First-principles data

Compound; Symmetry; Functional; Result
Fm-3m SrSe(100) on P-3m1 CaMg2As2(0001); -; r2SCAN+rVV10 with HSE06 band edges; "VBO (SrSe − CaMg2As2) -1.51 eV; CBO (SrSe − CaMg2As2) -0.408 eV"
MgAl2O4(111)/CaNb2O4(010) stack; -; r2SCAN+rVV10 with HSE06 band edges; "VBO (MgAl2O4 − CaNb2O4) -3.35 eV; CBO (MgAl2O4 − CaNb2O4) 1.83 eV"
NiWP; P-62m, no. 189; PBEsol; B0 279 GPa
PbTe(110)/MnTe(11-20); -; r2SCAN+rVV10; "work of separation (WoS) 0.439 J/m²; smallest cross-interface atomic separation 2.85 angstrom; dipole-induced potential shift at the interface -0.468 eV"